DFT results

DFT-r2SCAN run on ordered CoSb0.25As0.75 (Pm) finished: V/N = 14 Å3/atom